First-principles data

Compound	Symmetry	Functional	Result
TlAlSe2	I4/mcm	DFT (r2SCAN)	density 6.07 g/cm³; energy above competing phases 9 meV/atom; cohesive energy 3.57 eV/atom
SbI2F	Imm2	rev-vdW-DF2	density 4.74 g/cm³; energy above competing phases 58 meV/atom